Computed values

Crystal & System & Functional & Remark & ²⁹Si a$_{iso}$ [MHz] & Anisotropic part b of the silicon-29 hyperfine interaction (where A∥ = a + 2b) [MHz] \\
\hline
diamond cubic silicon & Ni$_{\mathrm{Si}}$, charge -2, spin 1, about C3v symmetry, nucleus: Si with 4 Si at 2.36 to 2.37 Å, 3.8 Å from the atom with the most spin, mean of 6 alike & DD-PBE0 on HSE06 geometries & the isotropic part lacks core polarization & -15.2 & -1.72 \\